Computed values

Compound  Symmetry  Case  Functional  Remark  Surface energy [J/m²]
Si₄TaW  Cmmm  (1 0 0) surface, 6.9 Å film  PBE  -  2.2
ordered In₀.₅Ga₀.₅Sb  P3m1  (112̄0) surface, 6.7 Å film  SevenNet-l3i5 (machine-learned potential)  -  0.3
GaInO₃  R3̄  (101̄1) surface, 8.6 Å film  r²SCAN  doubtful: it includes the strain energy of another functional's geometry  1.8
Si₂TaTi  P6̄m2  (0 1 0) surface, 7.3 Å film  vdW-DF-cx  doubtful: it includes the strain energy of another functional's geometry  2.4
delafossite CuInO₂  R3̄m  (101̄0) surface, 3.8 Å film  MACE-MPA-0+D3(BJ) (machine-learned potential)  -  1.2
orthorhombic PtSi  Pnma  (001) surface, 8.9 Å film  PBEsol  -  1.7
ordered In₀.₅Ga₀.₂₅Al₀.₂₅N  P3m1  (112̄0) surface, 8.4 Å film  LDA  doubtful: it includes the strain energy of another functional's geometry  1.6
vacancy-ordered double perovskite Cs2SnBr6  Fm-3m  (111) surface, 12.5 Å film  PBEsol  -  0.1